Computed values

DFT (PBE) run on In6N2P2SbAs (#156), 1 + 1 superlattice (remark: doubtful: the k-mesh, or the interpolation on it, may be too coarse) finished: mean distance from Sb to its 4 nearest neighbours = 2.801 Å